Calculated properties

- a C dangling bond (backed by three Si, a C adatom over a second-layer C) near the interface of SiO2 on the polar faces of 4H-SiC, 0.5 Å into the amorphous SiO2 from interface 1, the Si face, (0001), of 4H-SiC against SiO2, total charge 0, reaction: C• + HF → C-F + H: HISS (remark: one path at one site in one model; the released atom ends up bonded, not free; an end point may not be fully relaxed; the path dips below its start; not checked against measurements) energy of the initial state with respect to the neutral dangling bond plus free HF -0.16 eV